Compound; Space group; Functional; Mean electron effective mass [m_e]
RbKMnS3; P-1; r2SCAN+rVV10; 3.10
Na2CuAs; Cmcm; r2SCAN meta-GGA; 0.30
VSbO2Cl; P21/m; r2SCAN+U; 0.74
V2Sm5O12; C2/m; r2SCAN+U; 2.90
C13H18N2O3Sn; P-1; r2SCAN+rVV10; 3.90
BaAt2·2H2O; C2/c; r2SCAN meta-GGA; 0.25
Ho2CF2; P-3m1; r2SCAN meta-GGA; 0.54
NiPbK2O4; C2; r2SCAN+U; 0.45
CuCaTeF; P4/nmm; r2SCAN meta-GGA; 1.10
Y2TmCs3S6; C2/m; r2SCAN+rVV10; 0.48
RhTb7Br12; R-3; r2SCAN+rVV10; 3.00
MnB12H12; C2/m; r2SCAN+rVV10; 5.20
Rb2HoYO4; P-3m1; r2SCAN meta-GGA; 0.63
C6H14ClNO; P21; r2SCAN+rVV10; 1.20
PmNdTl2Se4; P2/m; r2SCAN+rVV10; 0.79
MoCuRbCl6; C2; r2SCAN+U+rVV10; 21.00
Fe2Li4O5; Cmmm; r2SCAN+U; 8.20
MnMo2S4; C2/m; r2SCAN meta-GGA; 2.20
CmTaO4; P2/c; r2SCAN meta-GGA; 2.70
CsTe4; P21/c; r2SCAN+rVV10; 0.68
Ir2Ra3H12; P-3m1; r2SCAN meta-GGA; 1.00
SrTeS3; Pna21; r2SCAN+rVV10; 0.67
AmFrCl3; I4/mcm; r2SCAN+rVV10; 0.34
ThAgFrS3; Cmcm; r2SCAN+rVV10; 1.30
ErTlRb2F6; P21/c; r2SCAN meta-GGA; 1.50
Ca2HfSe4; Pbam; r2SCAN+rVV10; 0.56
Rh4MgCu2S8; R-3m; r2SCAN meta-GGA; 0.61
PaTmSe4; C2/m; r2SCAN+rVV10; 7.00
AlK3S3; C2/m; r2SCAN+rVV10; 0.40
Be2PbRb2F8; R-3m; r2SCAN meta-GGA; 1.60
Ti2IBrCl2; Pmn21; r2SCAN+U+rVV10; 8.00
C2H6ClN5; P212121; r2SCAN+rVV10; 6.90